{"compound": "Al2SiO5 glass", "system": "reaction Al-O + H2O → Al-OH + H-O of one molecule with one Al-O bond, at one 1.8 Å bond picked as typical, with the attacked Al bonded to 4 O, and the leaving O to 3 Al at angles of 123° and 127° to the bond", "method": "r2SCAN+rVV10", "remark": "not checked against measurements; a learned potential made the glass; other bonds change too; the search is unsure in glasses with a metal", "reactant complex energy with respect to the isolated molecule and the empty glass [eV]": 0.67}
{"compound": "a-SiO2 after densification", "system": "reaction Si-O + H2O → Si-OH + H-O of one molecule with one Si-O bond, at one 1.65 Å bond picked for a low transition state, with the attacked Si bonded to 4 O, and the leaving O to 2 Si at an angle of 123° to the bond", "method": "rev-vdW-DF2 on r2SCAN+rVV10 geometries", "remark": "not checked against measurements; the glass is a bond-switching model", "reactant complex energy with respect to the isolated molecule and the empty glass [eV]": -0.29}
{"compound": "organosilicate glass (SiCOH) with CH3/Si = 1 (Si22C22O33H66 model)", "system": "reaction Si-CH3 + HF → Si-F + CH4 of one molecule with one Si-CH3 bond, at one 1.85 Å bond picked for a low transition state, with the attacked Si bonded to 2 O and 2 C, and the leaving C to 3 H and 1 Si at angles of 111°, 111° and 113° to the bond", "method": "rev-vdW-DF2 on r2SCAN+rVV10 geometries", "remark": "not checked against measurements; the glass is a bond-switching model", "reactant complex energy with respect to the isolated molecule and the empty glass [eV]": -0.46}
{"compound": "hybrid organosilica glass (SiCOH) with CH2 substituted for one in four bridging oxygens (simulation cell Si32C16O48H32)", "system": "reaction Si-O + HF → Si-F + H-O of one molecule with one Si-O bond, at one 1.62 Å bond picked for a low product, with the attacked Si bonded to 4 O, and the leaving O to 2 Si at an angle of 162° to the bond", "method": "r2SCAN+rVV10", "remark": "not checked against measurements; the glass is a bond-switching model", "reactant complex energy with respect to the isolated molecule and the empty glass [eV]": -0.44}
{"compound": "a-SiCN:H (39 at.% H, Si36N22C28H54)", "system": "reaction Si-C + H2O → Si-OH + H-C of one molecule with one Si-C bond, at one 1.91 Å bond picked for a low transition state, with the attacked Si bonded to 1 N and 3 C, and the leaving C to 4 Si at angles of 99°, 102° and 108° to the bond", "method": "r2SCAN+rVV10", "remark": "not checked against measurements; the glass is a bond-switching model", "reactant complex energy with respect to the isolated molecule and the empty glass [eV]": -0.23}
{"compound": "organosilicate glass (SiCOH) with two methyl groups to three Si (modelled as Si27C18O45H54)", "system": "reaction Si-CH3 + H2 → Si-H + CH4 of one molecule with one Si-CH3 bond, at one 1.84 Å bond picked for a low product, with the attacked Si bonded to 3 O and 1 C, and the leaving C to 3 H and 1 Si at angles of 107°, 112° and 113° to the bond", "method": "r2SCAN on r2SCAN+rVV10 geometries", "remark": "not checked against measurements; the glass is a bond-switching model", "reactant complex energy with respect to the isolated molecule and the empty glass [eV]": 0.08}
{"compound": "amorphous Si40O70 (SiOₓ, x = 1.75)", "system": "reaction Si-O + NH3 → Si-NH2 + H-O of one molecule with one Si-O bond, at one 1.63 Å bond picked for a low transition state, with the attacked Si bonded to 4 O, and the leaving O to 2 Si at an angle of 140° to the bond", "method": "PBE0-D3(BJ) on r2SCAN+rVV10 geometries", "remark": "not checked against measurements; the glass is a bond-switching model", "reactant complex energy with respect to the isolated molecule and the empty glass [eV]": -0.60}
{"compound": "amorphous sp²-bonded BN", "system": "reaction B-N + H2 → B-H + H-N of one molecule with one B-N bond, at one 1.45 Å bond picked as typical, with the attacked B bonded to 3 N, and the leaving N to 3 B at angles of 116° and 130° to the bond", "method": "r2SCAN on r2SCAN+rVV10 geometries", "remark": "not checked against measurements; the glass is a bond-switching model", "reactant complex energy with respect to the isolated molecule and the empty glass [eV]": 1.39}